First-principles data

| Crystal | System | Theory | Remark | Energy required to break the bond at T = 0 K [eV] |
|---|---|---|---|---|
| the gas-phase dissociation B(CF3)Cl2 → BCl2 + CF3 | - | r2SCAN-D4//ωB97X-D3(BJ) | not checked against measurements | 3.93 |
| gas-phase dissociation ZrF2(NMe2) → ZrF(NMe2) + F | - | r2SCAN-D4//ωB97X-D3(BJ) | not checked against measurements; a ground state's spin is unsure | 6.99 |
| gas-phase dissociation GeMe3(CH2tBu) → GeMe2(CH2tBu) + CH3 | - | PBE0-D3(BJ)//ωB97X-D3(BJ) | not checked against measurements | 3.27 |
| gas-phase dissociation SiF3(hfac) → SiF3 + hfac | hfac: hexafluoroacetylacetonato | PBE0-D3(BJ)//ωB97X-D3(BJ) | not checked against measurements | 4.45 |
| the gas-phase dissociation CoH2Cl → CoH2 + Cl | - | PBE0-D3(BJ)//ωB97X-D3(BJ) | not checked against measurements; a ground state's spin is unsure; a species has a lower, rearranged form | 2.12 |
| the gas-phase dissociation InF3(C2H4) → InF3 + C2H4 | - | ωB97M-V//ωB97X-D3(BJ) | not checked against measurements | 0.78 |
| the gas-phase dissociation Ti(OiPr) → Ti + OiPr | - | r2SCAN-D4//ωB97X-D3(BJ) | not checked against measurements; a ground state's spin is unsure | 4.62 |
| gas-phase dissociation ZnMe(OAc) → Zn(OAc) + CH3 | - | PBE0-D3(BJ)//ωB97X-D3(BJ) | not checked against measurements | 3.04 |
| the gas-phase dissociation IrOCl4 → IrOCl3 + Cl | - | B2GP-PLYP-D3(BJ)//ωB97X-D3(BJ) | not checked against measurements | 1.29 |
| unimolecular decomposition of Rh(O)H2(g) to RhH2(g) and O(g) | - | B2GP-PLYP-D3(BJ)//ωB97X-D3(BJ) | not checked against measurements | 3.37 |
| gas-phase dissociation RhCp(thf) → RhCp + THF | thf: tetrahydrofuran | B2GP-PLYP-D3(BJ)//ωB97X-D3(BJ) | not checked against measurements | 0.85 |
| gas-phase dissociation MoCp(CO)2(NO) → MoCp(CO)2 + NO | - | ωB97M-V//ωB97X-D3(BJ) | not checked against measurements; far from the other functionals | 3.09 |